orthorhombic CoCu₃ in Cmcm, (001) slab, 7.0 Å film
functional: DFT-PBE
net magnetic moment: 0.40 μB per atom

orthorhombic Co₃Cu₂ in Immm, (001) slab, 12.6 Å film
functional: DFT-PBE
net magnetic moment: 0.99 μB per atom